We ran PBEsol on HSE06 geometries on P on N's site in β-Si3N4 (space group P63/m) (charge -1, spin 1/2, on the N site with 3 Si at a mean 1.74 Å, about C1 symmetry, nucleus: Si with 4 N at 1.73 to 1.75 Å, 3.16 Å from the atom with the most spin) (remark: this charge is never the stable one) and found that its net spin on the atom (in its Voronoi cell) is 0.025 electrons.
When a Mo-for-Hf substitution in baddeleyite-type HfO2 (charge -1, spin 3/2, about C1 symmetry, nucleus: Mo with 6 O at 2.02 to 2.24 Å, part of the defect and with the most spin) is calculated with PBEsol on HSE06 geometries, the net spin on the atom (in its Voronoi cell) is 2.289 electrons.
We ran PBEsol on HSE06 geometries on a Se-for-O substitution in wurtzite ZnO (space group P6_3mc, #186) (charge +1, spin 1/2, about C1 symmetry, nucleus: Se with 4 Zn at 2.38 to 2.49 Å, part of the defect and with the most spin) and found that its net spin on the atom (in its Voronoi cell) is 0.270 electrons.
We ran DD-PBE0 on HSE06 geometries on the complex formed by an Au substitutional and O at an interstitial site in c-Si (charge 0, spin 1/2, about Cs symmetry, nucleus: Si with 1 O at 1.62 Å, 2 Si at 2.33 Å and 1 Au at 2.42 Å, 3.99 Å from the atom with the most spin) and found that its net spin on the atom (in its Voronoi cell) is 0.012 electrons.
When the complex formed by a B-for-Si substitution and a C-for-Si substitution in α-quartz SiO2 (charge 0, spin 1/2, about C1 symmetry, nucleus: Si with 4 O at 1.61 to 1.62 Å, 4.08 Å from the atom with the most spin) is calculated with DD-PBE0 on HSE06 geometries, the net spin on the atom (in its Voronoi cell) is 0.001 electrons.
We ran PBEsol on HSE06 geometries on B on C's site next to interstitial C in 4H-SiC (space group P63mc) (4H polytype, charge 0, spin 1/2, on the quasi-cubic site of C, about Cs symmetry, nucleus: Si with 3 C at 1.86 to 1.88 Å and 1 B at 1.90 Å, 2.56 Å from the atom with the most spin) (remark: this charge is never the stable one) and found that its net spin on the atom (in its Voronoi cell) is 0.068 electrons.
We ran HSE06 on Mg on Sn's site in rutile SnO2 (space group P42/mnm) (charge -1, spin 1/2, about Cs symmetry, nucleus: Sn with 6 O at 2.02 to 2.09 Å, 4.78 Å from the atom with the most spin, mean of 2 alike) and found that its net spin on the atom (in its Voronoi cell) is 0.000 electrons and its net d spin on the atom (in its PAW sphere) is 0.001 electrons.
When a vacancy of As in zinc-blende GaAs (space group F-43m) (charge 0, spin 1/2, about Cs symmetry, nucleus: Ga with 4 As at 2.45 to 2.46 Å, 4.13 Å from the atom with the most spin) is calculated with r²SCAN on HSE06 geometries (remark: this charge is never the stable one), the net spin on the atom (in its Voronoi cell) is 0.023 electrons.